DFT results

PBE predicts that Rh₂Te (space group Pnma) has a volume of 17.2 Å³ per atom.